DFT results

According to RPBE on r2SCAN geometries, the recoil ejection of HfF from the surface of surface of amorphous HfO2, initially bare, where 10.0 O per nm² are each replaced by 2 F (kick along the outward normal to the group HfF as a whole with ligands that it shared with its neighbours, which has 3 Hf-O, 2 Hf-F and 1 F-Hf bonds to the surface and whose Hf lies 3.39 Å below the highest atom, 1.19 nm² cell at 0 K) (remark: not checked against measurements; a learned potential made the glass) has an unrelaxed removal energy of neutral HfF (all atoms fixed) of 17.94 eV.